When a Si dangling bond (backed by two O and one Si) with added F (charge 0; 1.6 Å into the amorphous SiO2 from the interface; nearest its centre are F at 0.8 Å, Si at 0.8 Å and O at 2.0 Å) in a stack of SiO2 on (111)-oriented Si is calculated with PBEsol on HSE06 geometries (remark: atoms' shifts narrowly missed their lab check; one small model of the interface), the defect-induced initial-state O 1s CLS of a single atom at 4.2 Å from the centre of the defect is 0.07 eV, the defect-induced initial-state Si 2p CLS of a single atom at 4.5 Å from the centre of the defect is 0.05 eV and the defect-induced initial-state O 1s CLS of a single atom at 4.5 Å from the centre of the defect is 0.04 eV.

When one impact of a neutral 35 eV Ar atom on clean amorphous Al2O3 surface (perpendicular impact on a slab at 0 K, lateral offsets of 0.79 Å from O lying 0.6 Å below the uppermost host atom and 0.88 Å from Al lying 1.2 Å below it, depth negative above that atom) is calculated with r²SCAN molecular dynamics (remark: one trajectory, not a mean; a learned potential made the glass), the kinetic energy of the substrate at t = 232.9 fs is 9.75 eV.

When an orthorhombic (Pca2_1) Hf0.5Zr0.5O2(001) ferroelectric capacitor with W(110) electrodes at zero bias (8-cation-plane ordered-alloy film, bcc W electrodes strained to the film's in-plane lattice, abrupt monodomain model, P referenced to cubic fluorite, top electrode's interfacial plane replaced by Ta, polarization directed toward the top interface) is calculated with r²SCAN+rVV10 (remark: the same calculation in HSE06 missed its lab check), the conduction-band offset from the electrode Fermi level (P away from the interface) is 1.50 eV, the φBn at the interface where P points from the film into the electrode is 1.41 eV, the hole barrier Φh at the interface with negative bound polarization charge is 3.11 eV and the p-type SBH (polarization into the interface) is 3.20 eV.

When the band of the bend of OH bonded to Si (mixed with the motion of the slab's own bonds; Si-O stretch of OH bonded to Si; the lower in wavenumber of 2 such; 2 modes per cell) at the reacting site after the step O-HfCl3* + HCOOH → O-HfCl2(O2CH)* + HCl (earlier: HfCl4 binds at O-H and loses Cl as HCl) on (101)-oriented alpha-cristobalite SiO2 with 4.9 Q3 Si-OH surface sites per nm² (lateral cell size 1.6 nm²) is calculated with DFT-PBEsol (remark: not checked against measurements; another conformer than in r2SCAN+rVV10; the product may have lower forms; less sure, as it couples to atoms that were held), the out-of-plane IR intensity per cell is 120 km/mol.

We ran BEEF-vdW on rev-vdW-DF2 geometries on an ordered monolayer of the amine C6H7N (R-NH2 → RNH2*, R = phenyl) on unmodified tantalum (110) (Γ = 3.72 molecules nm⁻², 2/cell) (remark: this kind of calculation missed its lab check; such changes were mostly too negative; a ring has leant over, and binds through its carbons) and found that its ΔΦ is -1.97 eV.

When thermal ALD of CuAl2 on Al/Cu-terminated θ-CuAl2(101) from Cu(hfac)2, then Al(CH3)3 (doses: 10 Pa for 2 s then 100 Pa for 10 s, with 5 s purges, hfac: hexafluoroacetylacetonate) is calculated with a mean-field microkinetic model on rev-vdW-DF2 (worse than guessing on published processes) (remark: this model missed its lab check; the precursor already loosens a ligand as it lands; the model has no sink for the precursor's carbon, so any that stays limits growth; saturation is unsure, as dense layers rebuild the surface; no growth of CuAl2, with solid C favoured; that may be false, as this functional puts deposition too far uphill; the co-reactant alone keeps depositing its own metal), the net Al gain per ALD cycle at a substrate temperature of 300 °C is 0.00 atoms/nm², the net Cu gain per ALD cycle at a substrate temperature of 300 °C is 0.00 atoms/nm², the net Al gain per ALD cycle at a substrate temperature of 400 °C is 0.00 atoms/nm² and the net Cu gain per ALD cycle at a substrate temperature of 400 °C is 0.00 atoms/nm².

We ran r²SCAN+rVV10 on wurtzite ZnO with Li on 16.7% of the cation sites and Ga on 16.7% of the cation sites (stress-free, one quasi-random Zn32Li8Ga8O48 cell) (remark: this method missed its lab check) and found that its high-frequency relative permittivity ε∞ perpendicular to c is 4.00 and its εzz^∞ (z ∥ c) is 4.09.

When the reaction of the SiO2 model cluster Si(OSiH3)3-OSiH3 with two molecules of HF in water that breaks the Si–O bond (1 M pre-complexed etchant, +3 explicit H2O, associative route) is calculated with r²SCAN-D4/SMD//B3LYP-D4 (remark: this method missed its lab check), the free energy of the pre-reaction complex with respect to the isolated reactants at 25 °C is 32.8 kJ mol⁻¹, the ΔG at 25 °C from the separated reactants to the first transition state (Si–F bond formation with hydrogen transfer) is 62.0 kJ mol⁻¹, the Gibbs free energy of the first intermediate (adduct) relative to the separated reactants at 25 °C is 56.8 kJ mol⁻¹, the ΔG(separated reactants → adduct Int2) at 25 °C is 51.6 kJ mol⁻¹, the G_rel of the 3rd intermediate (adduct, T = 25 °C, zero at isolated reactants) is 55.8 kJ mol⁻¹ and the TS3 free energy vs. free reactants (Si-O bond rupture, 25 °C) is 57.4 kJ mol⁻¹.